Calculated properties

gaseous SbO(OH) (name: hydroxooxoantimony) was studied in binary-encounter-Bethe (BEB) theory on G0W0 levels//ωB97X-D3(BJ) (remark: not checked against measurements), where its total cross section for ionization by electron impact at 12 eV equals 0.293 Å², its total cross section for ionization by electron impact at 15 eV equals 1.26 Å², its total cross section for ionization by electron impact at 20 eV equals 2.97 Å², its total cross section for ionization by electron impact at 30 eV equals 5.36 Å², its total cross section for ionization by electron impact at 50 eV equals 7.40 Å² and its total cross section for ionization by electron impact at 70 eV equals 7.92 Å². gaseous SnCl3(OAc) (name: (acetato)trichlorotin) was studied in binary-encounter-Bethe (BEB) theory on G0W0 levels//ωB97X-D3(BJ) (remark: not checked against measurements), where its total cross section for ionization by electron impact at 12 eV equals 0.0447 Å², its total cross section for ionization by electron impact at 15 eV equals 2.17 Å², its total cross section for ionization by electron impact at 20 eV equals 6.74 Å², its total cross section for ionization by electron impact at 30 eV equals 13.5 Å², its total cross section for ionization by electron impact at 50 eV equals 19.1 Å² and its total cross section for ionization by electron impact at 70 eV equals 20.4 Å². Within binary-encounter-Bethe (BEB) theory on G0W0 levels//ωB97X-D3(BJ), gaseous C2H (name: ethynyl radical) (remark: not checked against measurements) is found to have a total cross section for ionization by electron impact at 12 eV of 0.0312 Å², a total cross section for ionization by electron impact at 15 eV of 0.568 Å², a total cross section for ionization by electron impact at 20 eV of 1.48 Å², a total cross section for ionization by electron impact at 30 eV of 2.82 Å², a total cross section for ionization by electron impact at 50 eV of 3.90 Å² and a total cross section for ionization by electron impact at 70 eV of 4.12 Å². Within binary-encounter-Bethe (BEB) theory on G0W0 levels//ωB97X-D3(BJ), gaseous BMe2(OMe) (name: methoxydimethylborane) (remark: not checked against measurements) is found to have a total cross section for ionization by electron impact at 12 eV of 0.143 Å², a total cross section for ionization by electron impact at 15 eV of 1.16 Å², a total cross section for ionization by electron impact at 20 eV of 4.06 Å², a total cross section for ionization by electron impact at 30 eV of 8.43 Å², a total cross section for ionization by electron impact at 50 eV of 12.1 Å² and a total cross section for ionization by electron impact at 70 eV of 12.9 Å². gaseous BMe2(iPr) (name: isopropyldimethylborane) was studied in binary-encounter-Bethe (BEB) theory on G0W0 levels//ωB97X-D3(BJ) (remark: not checked against measurements), where its total cross section for ionization by electron impact at 12 eV equals 0.303 Å², its total cross section for ionization by electron impact at 15 eV equals 1.93 Å², its total cross section for ionization by electron impact at 20 eV equals 6.13 Å², its total cross section for ionization by electron impact at 30 eV equals 12.1 Å², its total cross section for ionization by electron impact at 50 eV equals 16.8 Å² and its total cross section for ionization by electron impact at 70 eV equals 17.6 Å². gaseous PtOBr (name: bromooxoplatinum) was studied in binary-encounter-Bethe (BEB) theory on G0W0 levels//ωB97X-D3(BJ) (remark: not checked against measurements; a ground state's spin is unsure; spin-contaminated), where its total cross section for ionization by electron impact at 12 eV equals 0.399 Å², its total cross section for ionization by electron impact at 15 eV equals 1.89 Å², its total cross section for ionization by electron impact at 20 eV equals 4.51 Å², its total cross section for ionization by electron impact at 30 eV equals 7.94 Å², its total cross section for ionization by electron impact at 50 eV equals 10.7 Å² and its total cross section for ionization by electron impact at 70 eV equals 11.3 Å². Within binary-encounter-Bethe (BEB) theory on Hartree-Fock orbitals with an ωB97M-V threshold, gaseous NbCl5(thf) (name: pentachloro(tetrahydrofuran)niobium) (remark: not checked against measurements) is found to have a total cross section for ionization by electron impact at 12 eV of 0.211 Å², a total cross section for ionization by electron impact at 15 eV of 2.69 Å², a total cross section for ionization by electron impact at 20 eV of 9.38 Å², a total cross section for ionization by electron impact at 30 eV of 19.0 Å², a total cross section for ionization by electron impact at 50 eV of 27.3 Å² and a total cross section for ionization by electron impact at 70 eV of 29.2 Å². Within binary-encounter-Bethe (BEB) theory on Hartree-Fock orbitals with an ωB97M-V threshold, gaseous MoOF2 (name: difluorooxomolybdenum) (remark: not checked against measurements) is found to have a total cross section for ionization by electron impact at 12 eV of 0.0724 Å².